Crystal, Symmetry, System, Method, Oxygen vacancy energy E_vac with the random-phase approximation (RPA) correction [eV]
geikielite (magnesium metatitanate), No. 148, neutral oxygen vacancy, r2SCAN with the RPA's correction, 6.37
Yb2ScTaO6, No. 14, neutral oxygen vacancy, r2SCAN with the RPA's correction, 6.65